{"formula": "transition state of the gas-phase reaction MoH2Cp2 + Si(OCH3)(OSiH3)3 → MoH(OSi(OSiH3)3)Cp2 + CH4", "case": "singlet path, step 2 of 2; second reactant: a molecular model of a methoxy group; surface modeled: silica", "xc": "ωB97X-D3(BJ)", "C-H distance (bond that the reaction forms) [Å]": 1.12, "C-H Mayer bond order (bond that the reaction forms)": 0.85}
{"formula": "hafnium oxide (HfO2)", "case": "recoil event initiated on the hafnium sublattice, monoclinic baddeleyite structure, axes a < b < c, β = 99°, bonded to 7 O, 192-atom cell at 0 K, kicked along [-0.6 -0.44 1], 25° from pointing at a bonded neighbour, on a line that passes 0.9 Å from the O atom 2.0 Å ahead, one trajectory after a recoil of 17.2 eV", "xc": "HSE06 on r2SCAN geometries", "remark": "not checked against measurements; may be off, as a trajectory didn't conserve energy well", "potential energy over the perfect crystal's (at the trajectory's highest frame) [eV]": 11.96}
{"formula": "a single Ti adatom on Ni(100)", "xc": "transition-state theory on RPBE", "remark": "the same calculation in r2SCAN+rVV10 missed its lab check on barriers; the prefactor is assumed, and may be tenfold off", "rate per path of exchange with a surface atom (25 °C) [s⁻¹]": 0.00044, "rate per path of exchange with a surface atom (100 °C) [s⁻¹]": 0.67, "rate per path of exchange with a surface atom (250 °C) [s⁻¹]": 2800, "rate per path of exchange with a surface atom (400 °C) [s⁻¹]": 290000}
{"formula": "freestanding Hf0.5Zr0.5O2 membrane with (010) faces and 5 cation layers, derived from the monoclinic P21/c polymorph", "case": "Hf and Zr in alternate planes, bare", "xc": "r2SCAN+rVV10", "remark": "this method missed its lab check", "change from the bulk in the spacing between cation layers 1 and 2 (counted from the surface, mean of both faces) [%]": -8.2, "change from the bulk in the spacing between cation layers 2 and 3 (counted from the surface, mean of both faces) [%]": 0.9}
{"formula": "gaseous SiF3(Me-amd)", "case": "name: (N,N'-dimethylacetamidinato)trifluorosilane", "xc": "binary-encounter-Bethe (BEB) theory on G0W0 levels//ωB97X-D3(BJ)", "remark": "not checked against measurements", "total electron-impact ionization cross section at 70 eV [Å²]": 19.6, "total electron-impact ionization cross section at 100 eV [Å²]": 19.9, "total electron-impact ionization cross section at 200 eV [Å²]": 16.8, "total electron-impact ionization cross section at 500 eV [Å²]": 10.4, "total electron-impact ionization cross section at 1000 eV [Å²]": 6.41}
{"formula": "amorphous InGaO_x (In/Ga = 1/5)", "case": "In atom (bonded to 6 O at 2.07 to 2.29 Å), defect-free, quenched sample 8", "xc": "r2SCAN with semicore states", "remark": "such values missed their lab check, which had only other elements; a learned potential made the glass", "quadrupole coupling C_Q of ¹¹⁵In [MHz]": 262}
{"formula": "trimolybdenum silicide (Mo3Si)", "sg": "No. 223", "case": "Mn in solid solution, rich limits set by the pure elements or spontaneous vacancies, ignoring other compounds", "xc": "RPBE on r2SCAN geometries", "remark": "the same calculation in r2SCAN missed its lab check; this route is in doubt", "equilibrium activation energy of diffusion by Mo vacancies, from its most stable site (Mo-rich) [eV]": 4.54, "equilibrium activation energy of diffusion by Mo vacancies, from its most stable site (Si-rich) [eV]": 3.83}
{"formula": "Si0.5Ge0.5(100) (2×1) reconstruction with one F on each atom of the dimers", "case": "etch step (*Ge)GeF3 + F2(g) → *GeF + GeF4(g) (F2 breaking the last Ge-Ge back bond; once the site has reacted with 2 F2), 1.22 nm² cell", "xc": "ωB97M-V//r2SCAN+rVV10", "remark": "not checked against measurements; one random arrangement of the alloy", "reaction energy (from the separated reactants to the separated products) [eV]": -5.21}
{"formula": "polar orthorhombic (Pca21) Hf0.5Zr0.5O2 with Ti on 12.5% of the cation sites", "case": "(001) film at -2% biaxial strain, one quasi-random Hf14Zr14Ti4O64 cell, uniform polarization reversal with oxygen crossing the cation planes, through Pbcm", "xc": "DFT-LDA", "remark": "not checked against measurements", "switching barrier [meV per formula unit]": 103.5, "energy of the reversed state relative to the start, with the dopants left in place [meV per formula unit]": 0.2, "spontaneous polarization (half the charge switched along c) [μC/cm²]": 65.6}
{"formula": "(101) face of alpha-cristobalite SiO2 carrying 4.9 hydroxyls per square nanometre as single silanols", "case": "C atom (in C4H11N2Sb; bonded to 3 H and N; C-N 1.47 Å; one of 2 alike) of the adsorbed product of the step O-Sb(NMe2)2* + H → O-Sb(NMe2)(NMeCH2)* + H2 (earlier: Sb(NMe2)3 binds at O-H and loses NMe2 as HNMe2), coverage 0.61 per nm²", "xc": "r2SCAN on r2SCAN+rVV10 geometries", "remark": "the product may have lower forms", "Bader charge of C (ground state) [e]": 0.32, "range of the initial-state C 1s shifts over the like atoms (highest less lowest) [eV]": 0.07}
{"formula": "gaseous SbO(OH)2", "case": "name: dihydroxooxoantimony", "xc": "binary-encounter-Bethe (BEB) theory on G0W0 levels//ωB97X-D3(BJ)", "remark": "not checked against measurements", "total electron-impact ionization cross section at 12 eV [Å²]": 0.116, "total electron-impact ionization cross section at 15 eV [Å²]": 1.00, "total electron-impact ionization cross section at 20 eV [Å²]": 2.94, "total electron-impact ionization cross section at 30 eV [Å²]": 5.85, "total electron-impact ionization cross section at 50 eV [Å²]": 8.53, "total electron-impact ionization cross section at 70 eV [Å²]": 9.32}
{"formula": "bixbyite yttrium oxide", "case": "complex of aluminum replacing yttrium and zirconium replacing yttrium, charge 0, spin 1/2, on the Y site with 6 O at a mean 2.28 Å and the Y site with 6 O at a mean 2.28 Å, about C1 symmetry", "xc": "PBEsol on HSE06 geometries", "net spin on all the Al atoms [electrons]": 0.01, "net spin on all the O atoms [electrons]": 0.39, "net spin on all the Y atoms [electrons]": 0.60, "net spin on all the Zr atoms [electrons]": 0.00}
{"formula": "*NH2NH → *NHNH + *H over Pt(111)", "xc": "harmonic transition-state theory on optB88-vdW//rev-vdW-DF2", "remark": "the same calculation in rev-vdW-DF2 missed its lab check on barriers", "log10 of the forward rate constant in s⁻¹ (200 °C)": 4.7, "log10 of the forward rate constant in s⁻¹ (300 °C)": 6.2, "log10 of the forward rate constant in s⁻¹ (400 °C)": 7.3, "log10 of the backward rate constant in s⁻¹ (300 °C, per site at unit coverages)": 7.7}
{"formula": "pre-reaction complex of the gas-phase protolysis SiH(CH3)(OH)2 + H2O → SiH(OH)3 + CH4", "case": "singlet", "xc": "PBE0-D3(BJ)//ωB97X-D3(BJ)", "remark": "not checked against measurements", "enthalpy at 298 K relative to the separated reactants [kJ/mol]": -26.3}
{"formula": "deposition of ZrSi2(s) from ZrCl4(g) and 4 SiH2Cl2(g), releasing 2 SiCl2(g) and 8 HCl(g)", "xc": "RPBE//rev-vdW-DF2", "remark": "this method missed its lab check, putting depositions too far uphill", "electronic reaction energy [eV]": 9.14, "reaction free energy with each gas at 1 bar (200 °C) [eV]": 5.86, "reaction free energy with each gas at 1 bar (300 °C) [eV]": 5.23, "reaction free energy with each gas at 1 bar (400 °C) [eV]": 4.59}
{"formula": "aluminum antimonide (AlSb)", "sg": "No. 216", "case": "in shear on (111) along [1-10], other stresses relaxed", "xc": "r2SCAN meta-GGA", "true shear stress (at 21% shear strain) [GPa]": 4.57, "true shear stress (at 24.5% shear strain) [GPa]": 4.92, "true shear stress (at 28% shear strain) [GPa]": 5.09, "true shear stress (at 31.5% shear strain) [GPa]": 5.16, "true shear stress (at 35% shear strain) [GPa]": 5.00}